Calculations on Os on Ga's site in β-Ga2O3 (C2/m) (charge +1, spin 1, on the Ga site with 6 O at a mean 2.00 Å, about Cs symmetry, nucleus: Ga with 4 O at 1.82 to 1.88 Å, 3.38 Å from the atom with the most spin, mean of 2 alike) with DD-PBE0 on HSE06 geometries (remark: the isotropic part lacks core polarization) yield an A_iso(⁶⁹Ga) of 18.0 MHz and a ⁶⁹Ga anisotropic hyperfine parameter b (A∥ = a + 2b) of 1.75 MHz.
Calculations on In on Ga's site next to interstitial F in wurtzite GaN (P63mc) (charge 0, spin 1/2, about C1 symmetry, nucleus: Ga with 4 N at 1.93 to 1.95 Å, 4.54 Å from the atom with the most spin) with PBEsol on HSE06 geometries (remark: this charge is never the stable one; the isotropic part lacks core polarization) yield an A_iso(⁶⁹Ga) of 19.0 MHz and a ⁶⁹Ga anisotropic hyperfine parameter b (A∥ = a + 2b) of 4.26 MHz.
Calculations on a zirconium dopant on a gallium site in ZB GaAs (charge 0, spin 1/2, about D2 symmetry, nucleus: Ga with 4 As at 2.44 to 2.45 Å, 8.04 Å from the atom with the most spin, mean of 4 alike) with DD-PBE0 on HSE06 geometries (remark: the isotropic part lacks core polarization) yield an A_iso(⁶⁹Ga) of 7.42 MHz and a ⁶⁹Ga anisotropic hyperfine parameter b (A∥ = a + 2b) of 0.27 MHz.
With PBEsol on HSE06 geometries, we obtain for a defect pair of a gallium dopant on an aluminum site and a lanthanum dopant on an aluminum site in α-Al2O3 (charge +2, spin 1, about C1 symmetry, nucleus: Ga with 5 O at 1.82 to 2.13 Å, part of the defect, 2.37 Å from the atom with the most spin) (remark: the isotropic part lacks core polarization) an A_iso(⁶⁹Ga) of -13.3 MHz and a ⁶⁹Ga anisotropic hyperfine parameter b (A∥ = a + 2b) of -0.34 MHz.
With PBEsol on HSE06 geometries, we obtain for a defect pair of a calcium dopant on an aluminum site and a gallium dopant on an aluminum site in wurtzite AlN (charge +1, spin 1, about C1 symmetry, nucleus: Ga with 4 N at 1.92 to 1.95 Å, part of the defect, 1.95 Å from the atom with the most spin) (remark: the isotropic part lacks core polarization) an A_iso(⁶⁹Ga) of -31.5 MHz and a ⁶⁹Ga anisotropic hyperfine parameter b (A∥ = a + 2b) of 1.96 MHz.
With PBEsol on HSE06 geometries, we obtain for a defect pair of a tellurium dopant on a phosphorus site and a vacancy on the gallium sublattice in zinc-blende GaP (charge -1, spin 1/2, about Cs symmetry, nucleus: Ga with 4 P at 2.35 to 2.38 Å, 2.35 Å from the atom with the most spin) (remark: the isotropic part lacks core polarization) an A_iso(⁶⁹Ga) of -30.4 MHz and a ⁶⁹Ga anisotropic hyperfine parameter b (A∥ = a + 2b) of -0.85 MHz.
With HSE06, we obtain for a defect pair of a gallium dopant on a silicon site and a germanium dopant on a silicon site in quartz (SiO2) (P3_221, No. 154) (charge 0, spin 1/2, about C1 symmetry, nucleus: Ga with 4 O at 1.75 to 2.01 Å, part of the defect, 2.01 Å from the atom with the most spin) (remark: HSE06, which gave the structure, may spread the hole too far; the isotropic part lacks core polarization) an A_iso(⁶⁹Ga) of -41.2 MHz and a ⁶⁹Ga anisotropic hyperfine parameter b (A∥ = a + 2b) of -1.28 MHz.